{"compound": "Sn₃Ge₃Pb₄", "space_group": "R3m", "method": "HSE06 hybrid DFT", "density of states within about 0.2 eV of the Fermi level [states/eV per atom]": 0.129}
{"compound": "rhombohedral Al4C3", "space_group": "R-3m", "system": "+2.25% shear strain between [1-100] and [0001]", "method": "mBEEF", "calculated smallest direct gap [eV]": 2.483}
{"compound": "ZrTa₂C₂", "space_group": "Immm", "method": "SG4", "formation energy [eV/atom]": -0.75}
{"compound": "SrLaAg₂Sb₂", "space_group": "P3̄m1", "method": "DFT (PBEsol)", "density of states within about 0.2 eV of the Fermi level [states/eV per atom]": 0.384, "shear modulus (Hill average) [GPa]": 30.76, "Young's modulus (Hill average) [GPa]": 78.18, "elastic constant C11 [GPa]": 125.3, "elastic constant C12 [GPa]": 49.54, "elastic constant C13 [GPa]": 37.86}
{"compound": "V₃B₄", "space_group": "Immm", "system": "uniaxial [100] strain of +1%", "method": "AM05", "calculated band gap [eV]": 0.00}
{"compound": "Mg₂NiAu₄", "space_group": "I4/mmm", "method": "DFT (PBEsol)", "resistivity at 300 K [μΩ cm]": 13.5}
{"compound": "Ba₃Sc₂Cu₂O₅S₂", "space_group": "I4/mmm", "method": "r2SCAN meta-GGA", "lowest optical phonon at the zone centre (negative if imaginary) [cm⁻¹]": 43.62, "mean electronic relative permittivity": 5.350, "long-wavelength refractive index (mean over directions)": 2.313, "birefringence (extraordinary less ordinary index)": -0.108}
{"compound": "CdSb₂", "space_group": "Pna2₁", "method": "DFT (PBEsol)", "hole mass (harmonic mean over directions) [m_e]": 0.364, "shear modulus (Hill average) [GPa]": 15.70, "Young's modulus (Hill average) [GPa]": 41.46, "Poisson's ratio (Hill average)": 0.320, "longitudinal speed of sound in a polycrystal [km/s]": 3.252}
{"compound": "Sn2SSe", "space_group": "I41/amd", "method": "DFT (PBEsol)", "formation energy [eV/atom]": -0.45}
{"compound": "LaY₂LuO₆", "space_group": "P3m1", "method": "r2SCAN+D3(BJ)", "calculated band gap [eV]": 4.40}
{"compound": "MgS", "space_group": "P4₂/mnm", "system": "-1% (110) biaxial strain", "method": "mBJ", "calculated smallest direct gap [eV]": 5.120}
{"compound": "TaIrCu₂", "space_group": "I4/mmm", "method": "HSE06 hybrid DFT", "calculated band gap [eV]": 0.00}
{"compound": "W₂Ti", "space_group": "Cmmm", "method": "DFT (PBEsol)", "resistivity at 300 K [μΩ cm]": 14.2}
{"compound": "Pd₃Ge", "space_group": "Pm3̄m", "method": "HSE06 hybrid DFT", "lowest optical phonon at the zone centre (negative if imaginary) [cm⁻¹]": 34.74}
{"compound": "Ti3InN", "space_group": "Pm-3m", "system": "+2% biaxial strain in the (001) plane", "method": "vdW-DF3-opt1", "energy relative to the unstrained cell [meV/atom]": 4.235, "mean in-plane stress, positive in tension [GPa]": 2.899}
{"compound": "Ru2Al3", "space_group": "P-3m1", "method": "r2SCAN+D3(BJ)", "density of states within about 0.2 eV of the Fermi level [states/eV per atom]": 0.337, "Drude plasma energy (mean over directions) [eV]": 3.908, "Drude plasma energy (in the basal plane) [eV]": 4.220, "resistivity times mean free path, ρλ (mean over directions) [10⁻¹⁶ Ω m²]": 19.42, "resistivity times mean free path, ρλ (in the basal plane) [10⁻¹⁶ Ω m²]": 17.23, "resistivity times mean free path, ρλ (along c) [10⁻¹⁶ Ω m²]": 26.01}